Calculated properties

r2SCAN molecular dynamics gives a PKA on the N sublattice of cubic B1 N1 [F-43m] (T = 0 K, N = 184 atoms, CN = 4 (B), PKA direction [0.32 -0.48 1], 26° off the PKA→B bond vector, impact parameter b = 0.6 Å to N 4.4 Å ahead) a maximum kinetic energy of any atom other than the PKA at a recoil energy of 51.4 eV of 12.9 eV, a maximum kinetic energy of any atom other than the PKA at a recoil energy of 56.3 eV of 13.7 eV and a maximum kinetic energy of any atom other than the PKA at a recoil energy of 61.6 eV of 14.7 eV.
r2SCAN molecular dynamics gives a PKA on the Sb sublattice of cubic Al1 Sb1 [F-43m] (struck atom bonded to 4 Al, 144 atoms per cell, 0 K, momentum transfer along [-0.2 -1 -0.57], 29° off the direction to a bonded atom, Al lying 2.3 Å downrange at a lateral offset of 1.3 Å) a maximum kinetic energy of any atom other than the PKA at a recoil energy of 17.2 eV of 4.1 eV.
r2SCAN molecular dynamics predicts that a recoiling N atom in Si2N2O (sinoite structure, axes c < b < a, bonded to 3 Si, 200-atom cell at 0 K, kicked along [0.24 -0.08 -1], 35° from pointing at a bonded neighbour, on a line that passes 1.0 Å from the Si atom 1.4 Å ahead) has a maximum kinetic energy of any atom other than the PKA at a recoil energy of 24.8 eV of 3.9 eV.
r2SCAN molecular dynamics gives a PKA on the Si sublattice of O2 Si1 (α-quartz phase, primary knock-on atom with 4 bonds to O, 180 atoms, T = 0 K, initial velocity along [-0.41 0.18 0.24 -1] at 51° to one of its bond vectors, aimed 1.2 Å off the O atom 1.1 Å ahead) a maximum kinetic energy of any atom other than the PKA at a recoil energy of 32.6 eV of 2.3 eV, a maximum kinetic energy of any atom other than the PKA at a recoil energy of 35.7 eV of 2.1 eV, a maximum kinetic energy of any atom other than the PKA at a recoil energy of 39.1 eV of 2.1 eV and a maximum kinetic energy of any atom other than the PKA at a recoil energy of 42.8 eV of 2.2 eV.